Simulation summary

| crystal | space group | case | functional | remark | result |
|---|---|---|---|---|---|
| monoclinic intermetallic CoNiGa₂ | Pm | - | TM | - | calculated band gap 0.0 eV |
| tetragonal intermetallic V₃Mo₄ | I4/mmm | under biaxial strain of +0.75% in the (110) plane | r²SCAN | - | strain normal to the (110) plane -0.797 % |
| hexagonal intermetallic BaCo₃Cu₂ | P6/mmm | - | TM | - | density of states within about 0.2 eV of the Fermi level 0.761 states/eV per atom; spin polarisation near the Fermi level -64.96 %; largest spin moment on one atom 1.507 μB |
| monoclinic ordered ZnSiSb₀.₅P₀.₅As | C2 | - | r²SCAN | - | density 4.590 g/cm³; mean distance to the nearest neighbour 2.355 Å; lattice constant a 12.30 Å; lattice constant b 5.666 Å; lattice constant c 5.674 Å; β of the conventional cell 116.4 ° |
| NbMoN2 | P-6m2 | - | optB88-vdW | - | elastic constant C13 193.4 GPa; elastic constant C33 695.6 GPa; elastic constant C44 150.7 GPa; Poisson's ratio (Hill average) 0.263; longitudinal speed of sound in a polycrystal 8.221 km/s; transverse speed of sound in a polycrystal 4.660 km/s |
| rhombohedral intermetallic VFe₅Al₂ | R-3m | - | r²SCAN | doubtful: the cell isn't fully relaxed | volume 12 Å³/atom |
| hexagonal intermetallic AuPb | P6₃/mmc | in the AuSn lattice | HSE | - | calculated band gap 0.0 eV |
| orthorhombic intermetallic Fe₃Pt₂PdNi₆ | Pmm2 | - | HSE | doubtful: it includes the strain energy of another functional's geometry | formation energy -0.3 eV/atom |
| Sr2CaB2Se6 | C2/m | on the lattice of Ba2CaB2Se6 | GGA-PBEsol | - | mean electron effective mass 0.93 m_e |
| rhombohedral KRhS₂ (potassium rhodium sulfide) | R3m | - | BEEF-vdW | without LO-TO splitting | highest zone-center phonon frequency 306 cm-1 |
| orthorhombic diruthenium trioxide | Cmcm | - | PET-OMat-S (machine-learned potential) | - | volume 10 Å³/atom |
| ZrAu6Al | P4/mmm | - | r2SCAN+SOC | - | formation energy -0.3 eV/atom |